Compound	Space group	System	Method	Remark	Result
Cs3OsO4	I4/mmm	-	PET-OMat-S (machine-learned potential)	without LO-TO splitting	highest optical phonon frequency at Γ 781 cm-1
Ca8Pd5AuZn2	Fmm2	Fmm2 configuration, 50% heteroatomic pairs	DFT-PBEsol	-	density of states within about 0.4 eV of the Fermi energy 0.480 states/eV per atom; energy relative to the Fmm2 ordering with 33% unlike pairs 14.61 meV per atom
C5FeO5	C2/c	biaxial ε_∥ = -2%, (001) plane	HISS	doubtful	m_h* (harmonic average over directions) 6.172 m_e
C20H8Se2	P21/c	-	r2SCAN+D3(BJ)	-	m_h* (harmonic average over directions) 3.636 m_e
VMo2TaSe8	P3m1	ε_[11-20] = -1.5%, uniaxial	PBEsol+SOC	-	density of states within about 0.4 eV of the Fermi energy 0.319 states/eV per atom; max. atomic spin moment m_s 0.877 μ_B; maximum absolute m_orb over all atomic sites 0.009 μ_B
MoClI3	P63mc	on the lattice of HfClI3	PBEsol+DMFT	-	max. long-lived d moment (PM state) 1.821 μ_B; maximum equal-time d-shell moment 2.294 μ_B
MgTa2S4	Imm2	under 16 GPa pressure	hybrid DFT (HSE06)	-	theoretical minimum direct band gap 0.900 eV
Ba2Bi2O7	C2/m	biaxial ε_∥ = -1.2%, (010) plane	DFT (r2SCAN)	-	effective mass of electrons 0.62 m_e